First-principles data

[DFT (r2SCAN)] CsOsF6 (cesium hexafluoroosmate(V)) [No. 166] (remark: without LO-TO splitting): highest-frequency Γ mode without LO–TO splitting = 677 cm^-1
[v2-sregTM] SnPbSi2O8 [C2/m]: calculated band gap = 1.31 eV